Within DFT-r2SCAN, Al4Au3Ba2Si (space group P-4m2, no. 115) is found to have a minimum Au–Al interatomic distance of 2.65 Å, a minimum Al–Si interatomic distance of 2.66 Å and a minimum Ba–Al interatomic distance of 3.48 Å.
C8H10N2O2 (space group P2_1, no. 4) was studied in r2SCAN + spin-orbit coupling, where its VB spin splitting equals 0.00 meV and its conduction-band spin splitting equals 0.00 meV.
Within DFT-r2SCAN, Ni2YGe (space group Pnma, no. 62) is found to have a reflectance at 450 nm of 46 %, a reflectance at 550 nm of 56 %, a reflectance at 633 nm of 58 % and a reflectance at 650 nm of 58 %.
Within r2SCAN+rVV10, La6As5Te (space group C2/m, no. 12) is found to have an imaginary part of the dielectric constant due to interband transitions at 0.5 eV of 0.38, an imaginary part of the dielectric constant due to interband transitions at 0.75 eV of 0.10, an imaginary part of the dielectric constant due to interband transitions at 1 eV of 0.05, an imaginary part of the dielectric constant due to interband transitions at 1.25 eV of 0.19, an imaginary part of the dielectric constant due to interband transitions at 1.5 eV of 2.9 and an imaginary part of the dielectric constant due to interband transitions at 2 eV of 8.1.
Within DFT-r2SCAN, Fe2WSi (space group P4/mmm) is found to have a mean interband ε″ (800–2500 nm) of 39.
Co5Ca2B4 (space group Fmmm, no. 69) was studied in DFT-r2SCAN, where its formation energy from the elements equals -0.28 eV/atom.
Ga3CoNb2 (space group P6_3/mmc, no. 194) was studied in DFT-r2SCAN, where its orbital-resolved DOS at E_F for Nb 4d (eV⁻¹ per Nb atom) equals 0.65, its orbital-resolved DOS at E_F for Co 3d (eV⁻¹ per Co atom) equals 0.97, its orbital-resolved DOS at E_F for Ga 4s (eV⁻¹ per Ga atom) equals 0.008 and its orbital-resolved DOS at E_F for Ga 4p (eV⁻¹ per Ga atom) equals 0.093.
Within r2SCAN+U, CoNiCuF6 (space group C2/c, no. 15) is found to have an elastic tensor component C46 of 4.1 GPa.
Within DFT-r2SCAN, Sc6AsSe3S2 (space group C2/m, no. 12) is found to have an elastic tensor component C44 of 72.3 GPa, an elastic tensor component C55 of 72.4 GPa, an elastic tensor component C66 of 53.7 GPa, an elastic tensor component C15 of -25.2 GPa, an elastic tensor component C25 of 24.9 GPa and an elastic tensor component C35 of -0.2 GPa.
Within r2SCAN+rVV10, TlAg2IrCl6 (space group R-3) is found to have a m_e* (∥ ab) of 0.96 mₑ and a m_e*[001] of 1.0 mₑ.
ErGdH2Br4 (space group P-6m2, no. 187) was studied in r2SCAN+rVV10 shifted to the HSE06 gap (remark: 4f levels left out), where its direct absorption onset at α = 1 μm⁻¹ equals 4.98 eV, its theoretical excess of the optical onset over the energy gap equals 0.40 eV, its direct absorption onset at α = 10 μm⁻¹ equals 5.52 eV, its α_dir(589 nm) equals 0.00 per μm and its η_max of an ideal 0.5 μm thick solar cell (direct transitions only) equals 0.0 %.
Ag3Gd3GeSi2 (space group P-62m, no. 189) was studied in DFT-r2SCAN, where its mean Bader basin volume V_Bader of Gd equals 18.0 Å³, its mean Bader basin volume V_Bader of Ag equals 21.0 Å³, its mean Bader basin volume V_Bader of Ge equals 21.9 Å³ and its mean Bader basin volume V_Bader of Si equals 23.7 Å³.
Within DFT-r2SCAN, La2Ni3IrSb4 (space group P-4m2) is found to have a product of resistivity and electron mean free path along the least favourable axis of 35.1 ×10⁻¹⁶ Ω m².
Within DFT-r2SCAN, Mg2CaAs2 (space group P-3m1, no. 164) is found to have a mean Bader charge on calcium atoms of 1.46 e, a mean Bader charge on magnesium atoms of 1.59 e and a mean Bader charge on arsenic atoms of -2.33 e.
Within DFT-r2SCAN, Ga4ZnIr3Y2 (space group P-4m2, no. 115) is found to have a hyperbolic window width of 0.00 eV and a mean interband ε″ (800–2500 nm) of 42.
Within DFT-r2SCAN, NiZr6Te2 (space group P-62m, no. 189) is found to have a shear modulus μ of 66.7 GPa, a modulus of elasticity of 169 GPa, a Poisson's ratio σ of 0.27, a mass per unit volume of 7.47 g/cm3, a B of 121 GPa and an A_U of 0.02.